Calculated properties

Formula & Space group & Functional & Remark & ΔH$_f$ [eV per atom] \\
\hline
trigonal Ba1 O6 Os1 Sb1 & P312 & r2SCAN & - & -1.9 \\
cubic Ir1 Ta7 & Im$\bar{3}$m & PET-OMat-S (machine-learned potential) & - & -0.2 \\
trigonal Ag2 Al3 Cu1 & P3m1 & MACE-MPA-0 (machine-learned potential) & - & 0.0 \\
trigonal ordered TiS$_{1.25}$Te$_{0.75}$ & P3m1 & HSE06+D3(BJ) & doubtful: it includes the strain energy of another functional's geometry & -1.2 \\